According to r²SCAN, the (10-14) hR24-tungsten triboride surface has a work function φ of 4.92 eV.

At the r²SCAN level, the (114) η-trimanganese dinitride surface (space group I4/mmm, No. 139) shows a work function φ of 3.74 eV.

At the r²SCAN level, the (010) Ni$_{5}$Ge$_{3}$ surface (space group C2/c, No. 15) (spin-paired calculation) shows a work function φ of 4.77 eV.

According to r²SCAN, the (101) YNiGe surface (space group Pnma, No. 62) (spin-paired calculation) has a work function φ of 2.97 eV.

According to r²SCAN, the (210) surface of Co2MnAl (space group Fm-3m) has a work function φ of 4.34 eV.

According to r²SCAN+rVV10, the (301) surface of CuSbS (space group Pnma) has a work function φ of 4.79 eV.

At the r²SCAN level, the (111) ScZr$_{2}$Co surface (space group Pnma, No. 62) (spin-paired calculation) shows a work function φ of 3.25 eV.

At the r²SCAN level, the (110) Heusler Co$_{2}$MnGa surface shows a work function φ of 4.71 eV.

According to r²SCAN, the (012) Pd$_{6}$Ag$_{5}$Sb surface (space group Immm, No. 71) has a work function φ of 4.42 eV.

According to r²SCAN, the (001) B19 VPt surface (space group Pmma, No. 51) has a work function φ of 4.84 eV.

According to r²SCAN, the (10-2) ordered Li$_{2}$Mg$_{0.5}$Hg$_{0.5}$ surface (space group P2$_{1}$/m, No. 11) has a work function φ of 3.10 eV.

According to r²SCAN, the (01-15) Y$_{3}$Se$_{2}$ surface (space group R-3m, No. 166) has a work function φ of 2.96 eV.

At the r²SCAN level, the (110) surface of Hf2Co2Zn (space group P4/mbm) shows a work function φ of 4.07 eV.

According to r²SCAN+rVV10, the (110) surface of Lu6Al2C (space group Fm-3m) has a work function φ of 3.54 eV.

At the r²SCAN+rVV10 level, the (10-10) surface of Sc10Ge3Sb3 (space group P-62m) shows a work function φ of 4.26 eV.

According to r²SCAN+rVV10, the (0001) Hf$_{6}$CO surface (space group P-31c, No. 163) has a work function φ of 4.33 eV.